First-principles data

rVV10 gives InSnGaF6 (space group P3) (remark: without LO-TO splitting) a highest phonon wavenumber at q = 0 (without LO–TO splitting) of 483 cm-1.
MACE-MPA-0 (machine-learned potential) predicts that NiZn2Al6 (space group P-62m) (remark: without LO-TO splitting) has a highest phonon wavenumber at q = 0 (without LO–TO splitting) of 291 cm-1.
r2SCAN gives SnSi7C8 (space group F-43m) (remark: without LO-TO splitting) a highest phonon wavenumber at q = 0 (without LO–TO splitting) of 857 cm-1.
HSE12 gives MgZrIrCo (space group F-43m) (+1.5% biaxial strain in the (110) plane) (remark: without LO-TO splitting) a highest phonon wavenumber at q = 0 (without LO–TO splitting) of 321 cm-1.
BEEF-vdW predicts that rhombohedral Al3CoTa2 (space group R-3m, no. 166) (remark: without LO-TO splitting) has a highest phonon wavenumber at q = 0 (without LO–TO splitting) of 544 cm-1.
HSE12s predicts that wolframite-type ScTaO4 (space group P2/c) (-0.75% biaxial strain in the (010) plane) (remark: without LO-TO splitting) has a highest phonon wavenumber at q = 0 (without LO–TO splitting) of 867 cm-1.
PBEsol gives TiSn3S6Se2 (space group R-3m) (remark: without LO-TO splitting) a highest phonon wavenumber at q = 0 (without LO–TO splitting) of 322 cm-1.
SevenNet-0 (machine-learned potential) gives Pb3TeO4I2 (space group Amm2) (remark: without LO-TO splitting) a highest phonon wavenumber at q = 0 (without LO–TO splitting) of 511 cm-1.
r2SCAN gives trigonal CF2La2 (space group P-3m1, no. 164) (remark: without LO-TO splitting) a highest phonon wavenumber at q = 0 (without LO–TO splitting) of 470 cm-1.
PBEsol predicts that hexagonal CoNi6Sb (space group P-6m2, no. 187) (remark: without LO-TO splitting) has a highest phonon wavenumber at q = 0 (without LO–TO splitting) of 290 cm-1.
r2SCAN gives rhombohedral HRb (space group R3m, no. 160) (constrained to the CsH lattice) (remark: without LO-TO splitting) a highest phonon wavenumber at q = 0 (without LO–TO splitting) of 660 cm-1.
HSEsol gives B2 AlRu (space group Pm-3m, no. 221) (+1.5% shear deformation between [001] and [110]) (remark: without LO-TO splitting) a highest phonon wavenumber at q = 0 (without LO–TO splitting) of 337 cm-1.
PBEsol gives tetragonal AgAlCu (space group I4mm, no. 107) (remark: without LO-TO splitting) a highest phonon wavenumber at q = 0 (without LO–TO splitting) of 260 cm-1.
LDA gives tetragonal GeIn2N4Zn (space group I-42m, no. 121) (remark: without LO-TO splitting) a highest phonon wavenumber at q = 0 (without LO–TO splitting) of 686 cm-1.
PBEsol predicts that tetragonal Ge5Sn3 (space group P-4m2, no. 115) (+1.5% biaxial strain in (110), no Poisson relaxation) (remark: without LO-TO splitting) has a highest phonon wavenumber at q = 0 (without LO–TO splitting) of 241 cm-1.
PET-MAD-S 1.6 (machine-learned potential) predicts that hexagonal Al2Cu2YZr (space group P-6m2, no. 187) (remark: without LO-TO splitting) has a highest phonon wavenumber at q = 0 (without LO–TO splitting) of 314 cm-1.